Computed values

| Formula | Space group | Method | Theoretical band-gap energy [eV] |
|---|---|---|---|
| TlCdRhI6 | P312 | r2SCAN | 1.3 |